compound	symmetry	theory	remark	result
monoclinic Ni5Rh4Ir	C2/m, #12	r²SCAN	-	bulk modulus K 240 GPa
hexagonal Fr2NaSb	P6_3/mmc, #194	r2SCAN+rVV10	-	density-of-states mass of conduction electrons 0.14 mₑ; 300 K effective density of conduction-band states NC 1.3e+18 per cm³; energy separation to the next conduction band 1.53 eV; effective hole mass 3.2 mₑ; mdh* 7.3 mₑ; effective density of states at the valence band edge at 300 K 5e+20 per cm³
monoclinic Ca2Pt2Si	C2/c, #15	r²SCAN	-	D(EF) 0.42 per eV per atom
LaNiCu	C2/m	r²SCAN	-	lanthanum 5d occupation number per atom 2.4; barycentre of the filled part of the La 5d band referenced to the Fermi energy -2.29 eV; lanthanum 4f occupation number per atom 0.2; barycentre of the filled part of the La 4f band referenced to the Fermi energy -1.80 eV; nickel 3d occupation number per atom 8.9; barycentre of the filled part of the Ni 3d band referenced to the Fermi energy -1.79 eV
tetragonal Cs2Rb3Br3F2	I4/mmm, #139	HSE	-	computed band gap 5.23 eV
monoclinic BaSr2Al2As4	C2/m, #12	r2SCAN+rVV10	-	density-of-states mass of conduction electrons 0.55 mₑ; 300 K effective density of conduction-band states NC 1e+19 per cm³; energy separation to the next conduction band 0.67 eV; effective hole mass 0.50 mₑ; mdh* 0.90 mₑ; effective density of states at the valence band edge at 300 K 2.2e+19 per cm³
tetragonal Sc2ZrAgO	P4/mmm, #123	r²SCAN	metallic, and in good metals electrons carry most of the heat	Pugh's ratio B/G 1.57; speed of longitudinal sound waves 6.20 km/s; sound velocity vT (shear mode) 3.64 km/s; mean sound speed 4.04 km/s; TD 467 K; minimum lattice thermal conductivity κ_min 1.1 W m-1 K-1
cubic CaLa3N	Pm-3m, #221	r2SCAN+rVV10	-	lanthanum 5d occupation number per atom 2.2; barycentre of the filled part of the La 5d band referenced to the Fermi energy -1.04 eV; lanthanum 4f occupation number per atom 0.1; barycentre of the filled part of the La 4f band referenced to the Fermi energy -1.42 eV; nitrogen 2p occupation number per atom 4.0; barycentre of the filled part of the N 2p band referenced to the Fermi energy -2.57 eV
LaYTe6	Amm2	r2SCAN+rVV10	-	D(EF) with spin-orbit interaction 0.21 per eV per atom
monoclinic Pr5Ru2O12	C2/m, #12	r²SCAN	-	bulk modulus K 152 GPa
PtTe5	C2/m	r2SCAN+rVV10	-	⟨q_Bader⟩(Pt) -0.41 e; ⟨q_Bader⟩(Te) 0.08 e
(NH4)2FeF5·H2O	Pbcn	r2SCAN+U+rVV10 shifted to the HSE06 gap	-	photon energy hν at the 1 per micron onset of direct absorption 5.14 eV; computed optical absorption onset relative to Eg 0.00 eV; photon energy hν at the 10 per micron onset of direct absorption 5.78 eV; direct optical absorption coefficient α at λ = 589 nm 0.00 per μm; ideal solar cell efficiency η (thickness L = 0.5 μm, direct absorption) 0.0 %
cubic K2USnO6	Fm-3m, #225	r²SCAN	-	⟨q_Bader⟩(K) 0.85 e; ⟨q_Bader⟩(U) 3.00 e; ⟨q_Bader⟩(Sn) 2.59 e; ⟨q_Bader⟩(O) -1.21 e
FeWO4	Pbcn	r2SCAN+U	-	Bader volume averaged over Fe sites 9.8 Å3; Bader volume averaged over W sites 8.8 Å3; Bader volume averaged over O sites 12.4 Å3
triclinic MgPd7Cu4	P-1, #2	r²SCAN	-	principal EFG component Vzz at the Mg site 0.42 ×10²¹ V/m²; Mg-site field-gradient asymmetry parameter 0.43; absolute value of the nuclear quadrupole coupling constant of magnesium 2.03 MHz; max. NQR freq. (Mg) 0.590 MHz
orthorhombic VRe2O9	Cmc2_1, #36	r2SCAN+U+rVV10	-	effective mass of electrons in the layer plane 2.2 mₑ; density-of-states mass of conduction electrons 3.7 mₑ; 300 K effective density of conduction-band states NC 1.8e+20 per cm³; energy difference from the first conduction band to the next with the same spin 0.01 eV; mdh* 17 mₑ; effective density of states at the valence band edge at 300 K 1.7e+21 per cm³
α-Hf2O(PO4)2	C2/m, #12	r2SCAN shifted to the HSE06 gap	-	long-wavelength index of refraction 1.74; clamped-ion dielectric permittivity ε(∞) 3.01; n(589 nm) 1.75; static electronic birefringence 0.011; Δn(589 nm) 0.011; Abbe value 58
monoclinic PbVOBr4	C2, #5	r2SCAN+U+rVV10	-	conduction-band effective mass along b 1.4 mₑ
YCo2NiGa4	R-3m	r²SCAN	-	maximum sphere-projected spin moment 1.26 μB
RbZnP	P-6m2	r2SCAN+rVV10	-	electron eff. mass (ab plane) 0.20 mₑ; me* along c 0.26 mₑ
triclinic Ti3TaO8	P1, #1	r2SCAN+U	-	ΔEf -3.26 eV/atom
monoclinic Ca3PdAl3	C2/m, #12	r²SCAN	-	lightness (L*) 85; a* 0.00; b* value 5; CIE 1976 a,b chroma 5
Cs4IrO4	C2/m	r²SCAN	-	cesium 5p occupation number per atom 5.9; occupied Cs 5p band centre relative to the VBM -9.20 eV; iridium 5d occupation number per atom 6.7; occupied Ir 5d band centre relative to the VBM -3.74 eV; oxygen 2p occupation number per atom 5.1; occupied O 2p band centre relative to the VBM -2.89 eV
monoclinic Mg2Nb2MoO8	C2/c, #15	r2SCAN+U	-	energy above the convex hull 86 meV atom⁻¹; mass density 5.13 g/cm³